Calculated properties

Calculations on a neutral Ge antisite on the Zr site (GeZr) (site 2 of 2) in tetragonal Zr2GeSiO8 (space group I-4) (24-atom simulation cell, with respect to the elemental phases) with DFT (PBE) yield an energy of formation of 8.3 eV.